Calculated properties

OFR2 gives Nb4Pt (R-3m) (remark: doubtful: it includes the strain energy of another functional's geometry) a formation enthalpy of -0.21 eV atom⁻¹.
HSE06 gives AuAgTi$_{2}$ (P2/m) (2/2 superlattice) a formation enthalpy of -0.21 eV atom⁻¹.
PBEsol gives LiAgP2 (Cc) a formation enthalpy of -0.24 eV atom⁻¹.
SevenNet-0 (machine-learned potential) predicts that GaNi$_{2}$SrSi (P4/nmm) has a formation enthalpy of -0.51 eV atom⁻¹.
TPSS gives Sn$_{2}$Ti$_{4}$CP (P$\bar{3}$m1) (1/1 superlattice) (remark: doubtful: it includes the strain energy of another functional's geometry) a formation enthalpy of -0.81 eV atom⁻¹.
PBEsol gives CdMgBeSSe$_{2}$ (Pmm2) (1/1 superlattice) a formation enthalpy of -0.84 eV atom⁻¹.
r2SCAN predicts that HfTiAs (Cmm2) (2 + 2 superlattice) has a formation enthalpy of -0.84 eV atom⁻¹.
r2SCAN predicts that FeRhZr$_{4}$ (I422) has a formation enthalpy of -0.28 eV atom⁻¹.
r²SCAN+rVV10 gives SnNi$_{2}$La$_{2}$SiN$_{2}$ (P2$_{1}$/m) (2/2 superlattice) a formation enthalpy of -1.02 eV atom⁻¹.
LDA gives CoTaZr (Fmmm) (remark: doubtful: it includes the strain energy of another functional's geometry) a formation enthalpy of -0.27 eV atom⁻¹.
PBEsol gives Ag4SbBi (F-43m) a formation enthalpy of 0.07 eV atom⁻¹.
r2SCAN gives Nb2Te2S (C2/m) a formation enthalpy of -0.76 eV atom⁻¹.
RPA@r²SCAN gives Hf$_{2}$CSe (R3m) a formation enthalpy of -1.26 eV atom⁻¹.
PBEsol gives PtFe$_{3}$ (Pmmn) (remark: doubtful) a formation enthalpy of -0.04 eV atom⁻¹.
BEEF-vdW predicts that Co2AlGaGe2 (P21/c) (2 + 2 superlattice) has a formation enthalpy of -0.19 eV atom⁻¹.
HSE06 predicts that CdMgTeSe (P4/mmm) (3/3 superlattice) (remark: doubtful: it includes the strain energy of another functional's geometry) has a formation enthalpy of -0.80 eV atom⁻¹.